Simulation summary

rhombohedral V2Pd2C [No. 166] was studied in DFT-r2SCAN, where its ε_2 at 0.5 eV excluding the intraband (Drude) term equals 80, its ε_2 at 0.75 eV excluding the intraband (Drude) term equals 49, its ε_2 at 1 eV excluding the intraband (Drude) term equals 32, its ε_2 at 1.25 eV excluding the intraband (Drude) term equals 24, its ε_2 at 1.5 eV excluding the intraband (Drude) term equals 22 and its ε_2 at 2 eV excluding the intraband (Drude) term equals 33.

Within DFT-r2SCAN, hexagonal Y3ZnAl3Si2 [No. 189] is found to have an ε_2 at 3 eV excluding the intraband (Drude) term of 18 and an ε_2 at 5 eV excluding the intraband (Drude) term of 6.9.

ZrTiCu2 [Fm-3m] was studied in DFT-r2SCAN, where its ε_2 at 0.5 eV excluding the intraband (Drude) term equals 85, its ε_2 at 0.75 eV excluding the intraband (Drude) term equals 58, its ε_2 at 1 eV excluding the intraband (Drude) term equals 30, its ε_2 at 1.25 eV excluding the intraband (Drude) term equals 20, its ε_2 at 1.5 eV excluding the intraband (Drude) term equals 14 and its ε_2 at 2 eV excluding the intraband (Drude) term equals 9.3.

La2Ni3RuSn4 [P-4m2] was studied in DFT-r2SCAN, where its ε_2 at 3 eV excluding the intraband (Drude) term equals 10 and its ε_2 at 5 eV excluding the intraband (Drude) term equals 8.2.

Within DFT-r2SCAN, cubic ZrRhPdCu [No. 216] is found to have an ε_2 at 0.5 eV excluding the intraband (Drude) term of 54, an ε_2 at 0.75 eV excluding the intraband (Drude) term of 38, an ε_2 at 1 eV excluding the intraband (Drude) term of 36, an ε_2 at 1.25 eV excluding the intraband (Drude) term of 30, an ε_2 at 1.5 eV excluding the intraband (Drude) term of 26 and an ε_2 at 2 eV excluding the intraband (Drude) term of 20.

tetragonal CaMg4Sn3 [No. 123] was studied in DFT-r2SCAN, where its ε_2 at 3 eV excluding the intraband (Drude) term equals 28 and its ε_2 at 5 eV excluding the intraband (Drude) term equals 4.7.

Within DFT-r2SCAN, tetragonal Ca3Mg4 [No. 139] is found to have an ε_2 at 3 eV excluding the intraband (Drude) term of 2.7 and an ε_2 at 5 eV excluding the intraband (Drude) term of 2.1.

Within DFT-r2SCAN, tetragonal PdCu2Ag [No. 123] is found to have an ε_2 at 3 eV excluding the intraband (Drude) term of 9.0 and an ε_2 at 5 eV excluding the intraband (Drude) term of 4.8.

Within DFT-r2SCAN, tetragonal IrCuSn4 [No. 141] is found to have an ε_2 at 0.5 eV excluding the intraband (Drude) term of 52, an ε_2 at 0.75 eV excluding the intraband (Drude) term of 47, an ε_2 at 1 eV excluding the intraband (Drude) term of 44, an ε_2 at 1.25 eV excluding the intraband (Drude) term of 39, an ε_2 at 1.5 eV excluding the intraband (Drude) term of 31 and an ε_2 at 2 eV excluding the intraband (Drude) term of 31.

tetragonal MgZrBi [No. 129] was studied in DFT-r2SCAN, where its ε_2 at 3 eV excluding the intraband (Drude) term equals 20 and its ε_2 at 5 eV excluding the intraband (Drude) term equals 11.

Within DFT-r2SCAN, monoclinic Zr8Co2Ru [No. 12] is found to have an ε_2 at 0.5 eV excluding the intraband (Drude) term of 62, an ε_2 at 0.75 eV excluding the intraband (Drude) term of 53, an ε_2 at 1 eV excluding the intraband (Drude) term of 41, an ε_2 at 1.25 eV excluding the intraband (Drude) term of 38, an ε_2 at 1.5 eV excluding the intraband (Drude) term of 34 and an ε_2 at 2 eV excluding the intraband (Drude) term of 26.

Within DFT-r2SCAN, hexagonal Hf2PdAl3 [No. 194] is found to have an ε_2 at 3 eV excluding the intraband (Drude) term of 13 and an ε_2 at 5 eV excluding the intraband (Drude) term of 9.5.

Within DFT-r2SCAN, orthorhombic YHf4N6 [No. 63] is found to have an ε_2 at 0.5 eV excluding the intraband (Drude) term of 7.4, an ε_2 at 0.75 eV excluding the intraband (Drude) term of 13, an ε_2 at 1 eV excluding the intraband (Drude) term of 12, an ε_2 at 1.25 eV excluding the intraband (Drude) term of 5.8, an ε_2 at 1.5 eV excluding the intraband (Drude) term of 3.6 and an ε_2 at 2 eV excluding the intraband (Drude) term of 0.76.

Within r2SCAN+rVV10, tetragonal La2ZnSnBi3 [No. 115] is found to have an ε_2 at 3 eV excluding the intraband (Drude) term of 17 and an ε_2 at 5 eV excluding the intraband (Drude) term of 7.5.

Within DFT-r2SCAN, BaMg9Al3 [C2/m] is found to have an ε_2 at 3 eV excluding the intraband (Drude) term of 7.0 and an ε_2 at 5 eV excluding the intraband (Drude) term of 1.7.

cubic ScMgZnAl [No. 216] was studied in DFT-r2SCAN, where its ε_2 at 3 eV excluding the intraband (Drude) term equals 22 and its ε_2 at 5 eV excluding the intraband (Drude) term equals 6.5.

spinel CuCo2Se4 was studied in DFT-r2SCAN, where its ε_2 at 0.5 eV excluding the intraband (Drude) term equals 18, its ε_2 at 0.75 eV excluding the intraband (Drude) term equals 33, its ε_2 at 1 eV excluding the intraband (Drude) term equals 8.2, its ε_2 at 1.25 eV excluding the intraband (Drude) term equals 11, its ε_2 at 1.5 eV excluding the intraband (Drude) term equals 15 and its ε_2 at 2 eV excluding the intraband (Drude) term equals 16.

Co2Zr3B2N3 [I4/mmm] was studied in DFT-r2SCAN, where its ε_2 at 3 eV excluding the intraband (Drude) term equals 16 and its ε_2 at 5 eV excluding the intraband (Drude) term equals 10.

orthorhombic TiIr6Ga5 [No. 71] was studied in DFT-r2SCAN, where its ε_2 at 0.5 eV excluding the intraband (Drude) term equals 39, its ε_2 at 0.75 eV excluding the intraband (Drude) term equals 27, its ε_2 at 1 eV excluding the intraband (Drude) term equals 25, its ε_2 at 1.25 eV excluding the intraband (Drude) term equals 24, its ε_2 at 1.5 eV excluding the intraband (Drude) term equals 19 and its ε_2 at 2 eV excluding the intraband (Drude) term equals 18.

tetragonal CaY2Ir2 [No. 127] was studied in DFT-r2SCAN, where its ε_2 at 0.5 eV excluding the intraband (Drude) term equals 59, its ε_2 at 0.75 eV excluding the intraband (Drude) term equals 49, its ε_2 at 1 eV excluding the intraband (Drude) term equals 33, its ε_2 at 1.25 eV excluding the intraband (Drude) term equals 28, its ε_2 at 1.5 eV excluding the intraband (Drude) term equals 24 and its ε_2 at 2 eV excluding the intraband (Drude) term equals 19.

cubic MgNi4In [No. 216] was studied in DFT-r2SCAN, where its ε_2 at 3 eV excluding the intraband (Drude) term equals 6.7 and its ε_2 at 5 eV excluding the intraband (Drude) term equals 5.9.

La2Y2CBi2 [I4/mmm] was studied in r2SCAN+rVV10, where its ε_2 at 0.5 eV excluding the intraband (Drude) term equals 38, its ε_2 at 0.75 eV excluding the intraband (Drude) term equals 18, its ε_2 at 1 eV excluding the intraband (Drude) term equals 11, its ε_2 at 1.25 eV excluding the intraband (Drude) term equals 8.9, its ε_2 at 1.5 eV excluding the intraband (Drude) term equals 7.4 and its ε_2 at 2 eV excluding the intraband (Drude) term equals 8.0.

orthorhombic La2Ni3Si5 [No. 72] was studied in DFT-r2SCAN, where its ε_2 at 0.5 eV excluding the intraband (Drude) term equals 68, its ε_2 at 0.75 eV excluding the intraband (Drude) term equals 44, its ε_2 at 1 eV excluding the intraband (Drude) term equals 31, its ε_2 at 1.25 eV excluding the intraband (Drude) term equals 21, its ε_2 at 1.5 eV excluding the intraband (Drude) term equals 19 and its ε_2 at 2 eV excluding the intraband (Drude) term equals 19.

Within DFT-r2SCAN, tetragonal SrY4Zn5 [No. 123] is found to have an ε_2 at 0.5 eV excluding the intraband (Drude) term of 42, an ε_2 at 0.75 eV excluding the intraband (Drude) term of 25, an ε_2 at 1 eV excluding the intraband (Drude) term of 20, an ε_2 at 1.25 eV excluding the intraband (Drude) term of 19, an ε_2 at 1.5 eV excluding the intraband (Drude) term of 19 and an ε_2 at 2 eV excluding the intraband (Drude) term of 17.

Within DFT-r2SCAN, monoclinic BaPd2In2 [No. 12] is found to have an ε_2 at 0.5 eV excluding the intraband (Drude) term of 60, an ε_2 at 0.75 eV excluding the intraband (Drude) term of 39, an ε_2 at 1 eV excluding the intraband (Drude) term of 24, an ε_2 at 1.25 eV excluding the intraband (Drude) term of 21, an ε_2 at 1.5 eV excluding the intraband (Drude) term of 22 and an ε_2 at 2 eV excluding the intraband (Drude) term of 12.

Within DFT-r2SCAN, orthorhombic YCuGa4 [No. 63] is found to have an ε_2 at 0.5 eV excluding the intraband (Drude) term of 102, an ε_2 at 0.75 eV excluding the intraband (Drude) term of 82, an ε_2 at 1 eV excluding the intraband (Drude) term of 59, an ε_2 at 1.25 eV excluding the intraband (Drude) term of 44, an ε_2 at 1.5 eV excluding the intraband (Drude) term of 34 and an ε_2 at 2 eV excluding the intraband (Drude) term of 29.

Within DFT-r2SCAN, tetragonal Hf2NbAg [No. 123] is found to have an ε_2 at 0.5 eV excluding the intraband (Drude) term of 55, an ε_2 at 0.75 eV excluding the intraband (Drude) term of 49, an ε_2 at 1 eV excluding the intraband (Drude) term of 46, an ε_2 at 1.25 eV excluding the intraband (Drude) term of 30, an ε_2 at 1.5 eV excluding the intraband (Drude) term of 21 and an ε_2 at 2 eV excluding the intraband (Drude) term of 15.

Within DFT-r2SCAN, tetragonal Ba2Au3Ga4Sn [No. 115] is found to have an ε_2 at 0.5 eV excluding the intraband (Drude) term of 76, an ε_2 at 0.75 eV excluding the intraband (Drude) term of 46, an ε_2 at 1 eV excluding the intraband (Drude) term of 32, an ε_2 at 1.25 eV excluding the intraband (Drude) term of 25, an ε_2 at 1.5 eV excluding the intraband (Drude) term of 24 and an ε_2 at 2 eV excluding the intraband (Drude) term of 18.

Within DFT-r2SCAN, orthorhombic Mg4In3 [No. 71] is found to have an ε_2 at 3 eV excluding the intraband (Drude) term of 5.9 and an ε_2 at 5 eV excluding the intraband (Drude) term of 1.2.

Within DFT-r2SCAN, Ac2H5 [I41/amd] is found to have an ε_2 at 3 eV excluding the intraband (Drude) term of 1.5 and an ε_2 at 5 eV excluding the intraband (Drude) term of 6.1.

hexagonal Sr2Pd6As3 [No. 189] was studied in DFT-r2SCAN, where its ε_2 at 0.5 eV excluding the intraband (Drude) term equals 39, its ε_2 at 0.75 eV excluding the intraband (Drude) term equals 39, its ε_2 at 1 eV excluding the intraband (Drude) term equals 25, its ε_2 at 1.25 eV excluding the intraband (Drude) term equals 29, its ε_2 at 1.5 eV excluding the intraband (Drude) term equals 22 and its ε_2 at 2 eV excluding the intraband (Drude) term equals 19.

CsCl-type TmAu [No. 221] was studied in DFT-r2SCAN, where its ε_2 at 3 eV excluding the intraband (Drude) term equals 6.8 and its ε_2 at 5 eV excluding the intraband (Drude) term equals 6.2.